First-principles data

- (V_O + 2H) defect near the interface of SiO2 with the GaN(1-100) substrate, z = 0.7 Å into amorphous SiO2, with z = 0 at interface 1: DFT (r2SCAN) (remark: one site in one model; a metastable level in HSE06; includes a wider rearrangement of the stack; the same calculation in HSE06 missed its lab check) thermodynamic charge transition level ε(+2/+1) referenced to the GaN valence band maximum 2.30 eV
- nitrogen on the oxygen site near the Al2O3/GaN(0001) interface, in a-Al2O3, 1.1 Å from interface 1 with the Ga face (0001) of GaN, bonded to 2 Al and 1 Ga: hybrid DFT (HSE06) (remark: one site in one model; one charge is only metastable; the glass itself may hold the carrier; includes a wider rearrangement of the stack; its depth differs with its charge; this method missed its lab check) thermodynamic charge transition level ε(+1/0) referenced to the GaN valence band maximum -0.52 eV, E_CBM(GaN) − ε(+1/0) 3.73 eV, (+1/0) charge transition level above the a-Al2O3 VBM 0.03 eV, E_CBM(a-Al2O3) − ε(+1/0) 5.41 eV
- an N vacancy with added 2 H near the interface of pseudomorphic Al0.25Ga0.75N on GaN(0001), 1.0 Å into the Al0.25Ga0.75N from interface 1, the Ga face, (0001), of GaN against Al0.25Ga0.75N: TASK (remark: one site in one model; the same calculation in HSE06 missed its lab check) thermodynamic charge transition level ε(+3/+1) referenced to the GaN valence band maximum 0.47 eV, thermodynamic charge transition level ε(+1/-1) referenced to the GaN valence band maximum 2.95 eV
- near-interface V_N, Si3N4 on the polar faces of GaN, d = 0.8 Å from interface 2 into GaN, (000-1) N-face of GaN abutting Si3N4, NN: 3 Ga + 1 Si: DFT (r2SCAN) (remark: one site in one model; a metastable level in HSE06; not converged with the cell's size; the same calculation in HSE06 missed its lab check) thermodynamic charge transition level ε(0/-1) referenced to the GaN valence band maximum 1.39 eV
- N-vacancy defect near the interface of pseudomorphically strained Al0.5Ga0.5N on GaN(0001), d = 3.5 Å into Al0.5Ga0.5N from interface 1, (0001) Ga-face of GaN abutting Al0.5Ga0.5N, NN: 2 Al + 2 Ga: TASK (remark: one site in one model; one charge is only metastable; the same calculation in HSE06 missed its lab check) thermodynamic charge transition level ε(+2/+1) referenced to the GaN valence band maximum -0.01 eV, thermodynamic charge transition level ε(0/-1) referenced to the GaN valence band maximum 3.23 eV